SrAg5 [F-43m], neutral interstitial oxygen (O_i), in the silver-rich limit, using a cell of 24 atoms
functional: HSE06
remark: doubtful: it includes the strain energy of another functional's geometry
E_f: -1.36 eV

BaMoFeP2 [I-4m2], (100) surface, 3.9 Å film
functional: r2SCAN
DOS within ~0.2 eV of EF: 0.405 states/eV per atom
degree of spin polarisation around EF: 16.28 %
maximum spin magnetic moment on a single atom: 2.563 μ_B